Computed values

Formula, Symmetry, System, Method, Remark, Result, expt.
CrB-type tantalum monoboride, -, -, r²SCAN, -, calculated density 14.18 g/cm3; cohesive energy E_c 7.96 eV per atom; DOS at the Fermi level 0.203 per eV per atom, "density = 14 g/cm³ (ceramic, listed as bulk density)"
CuZn2InSe4, No. 121, -, HSE06, -, calculated electronic band gap 1.48 eV, -
Ce2NiAl4Ge2, No. 139, -, r²SCAN, -, shear modulus G 64 GPa; elastic modulus 153 GPa, -
Ru3Os2ZnSi4, No. 123, -, r²SCAN, -, calculated density 11.27 g/cm3; energy above the convex hull of competing phases 54 meV atom⁻¹; cohesive energy E_c 5.96 eV per atom; DOS at the Fermi level 0.37 per eV per atom, -
LaGd7Ga8O24, No. 8, -, r²SCAN, -, calculated density 8.01 g/cm3; energy above the convex hull of competing phases 26 meV atom⁻¹; cohesive energy E_c 6.01 eV per atom, -
RbGa7, No. 166, (11-20) surface, r²SCAN, -, work function 3.71 eV, -
Ti4MoCo, No. 65, (010) surface, r²SCAN, -, surface energy σ 1.74 J/m^2, -
Cu3Ga3Te4Se2, No. 5, (510) surface, r²SCAN+rVV10, -, surface energy σ 0.55 J/m^2, -
tetraphosphorus hexasulfide, No. 11, -, r²SCAN+rVV10, -, calculated density 2.24 g/cm3; energy above the convex hull of competing phases 49 meV atom⁻¹; cohesive energy E_c 3.42 eV per atom, -
ordered Sn0.9375Ge0.0625S2, No. 166, -, r²SCANh, -, mean atomic volume 23.3 Å³/atom, -
Mg3RhIn, No. 63, (113) surface, r²SCAN, -, work function 3.93 eV, -
LiAcBi, P4/nmm, (001) surface, r²SCAN, -, adsorption energy of the undissociated CH4 molecule with the r²SCAN meta-GGA -0.10 eV, -
Ni15O16, C2/m, -, r²SCAN, -, mean atomic volume 9.2 Å³/atom, -
InSb2Se, P-1, -, r²SCAN+rVV10, -, net spin moment 0.00 μB per atom, -
NaHgAsO4, No. 63, -, r²SCAN, -, E_form -1.29 eV per atom, -
Mn2FeGa3, Cmce, (112) surface, r²SCAN, -, hydrogen adsorption energy calculated with the r²SCAN functional -0.241 eV; E_ads of CO (r2SCAN) -1.37 eV; r2SCAN adsorption energy of H relative to that of CO 1.13 eV, -
titanium orthosilicate, No. 216, -, r²SCAN+rVV10, -, E_form -3.08 eV per atom, -
Ir2AsO6, No. 12, -, PBEsol, -, E_form -0.78 eV per atom, -
Ga4NbO8, No. 12, -, r²SCAN, -, shear modulus G 74 GPa; elastic modulus 192 GPa, -
Hf2MoSi2, No. 127, -, r²SCAN, -, "lowest Drude plasma frequency in any crystal direction 2.41 eV; maximum plasma frequency over all directions 2.51 eV; ω_p,a 2.51 eV; plasma frequency ω_p along b 2.51 eV; ω_p,c 2.41 eV; √⟨v_F²⟩ 3.81 10⁵ m/s", -
AgGa3(NO2)4(NO3)16, No. 1, (001) surface, r²SCAN+rVV10, perhaps lowered by a distortion, surface energy σ 0.26 J/m^2, -
TaNi2Te2, Pnma, "scheme: MBD-FI, parts: layers", HSE06+TS (on r²SCAN+rVV10's structures), -, interlayer binding energy at the HSE06+TS level 39.24 meV/Å², -
ZnHfF6, No. 225, -, r²SCAN+rVV10, -, "energy of the next band above the CBM at the same k-point, relative to the CBM 0.97 eV; minimum VB1–VB2 splitting over states near the VBM 0.00 eV; minimum eigenvalue of the hole effective-mass tensor 1.48 m₀; largest principal effective mass of holes 1.48 m₀; depth of the highest opposite-spin valence state below the valence band maximum 0.00 eV; separation ΔE between the top valence band and the next lower band at the hole band edge 0.00 eV", -
Sr3Ga2O6, No. 148, -, r²SCAN+rVV10, -, calculated density 4.69 g/cm3; energy above the convex hull of competing phases 56 meV atom⁻¹; cohesive energy E_c 5.30 eV per atom, -